Computed values

Formula; Case; Method; Remark; Quadrupole coupling C_Q of ¹¹⁵In [MHz]
amorphous In-Zn-O with In:Zn = 5:1; "In atom (bonded to 6 O; 3.13 Å from the defect) at interstitial H (charge -1; as H on metal; nearest metals In at 1.8 Å, In at 2.3 Å, In at 2.5 Å, In at 3.1 Å and In at 3.1 Å)"; LAK on r2SCAN geometries; "such values missed their lab check, which had only other elements; a learned potential made the glass; usually not the lowest form at this charge; includes a lasting rearrangement of the glass"; -213